DFT results

Formula & Symmetry & Theory & Energy of formation [eV per atom] \\
\hline
ordered Ga$_{0.5}$In$_{0.5}$As & C2/m & PET-OMAD-S (machine-learned potential) & 0.0 \\